DFT results

HSE06 predicts that triclinic Be$_2$SnPbPAs$_3$ (space group P1, no. 1) has an average distance d$_{avg}$ from Pb to the 4 nearest atoms of 2.664 Å. r²SCAN predicts that Sn5PbSi4Ge2 (space group P1) has an average distance d$_{avg}$ from Pb to the 4 nearest atoms of 2.726 Å.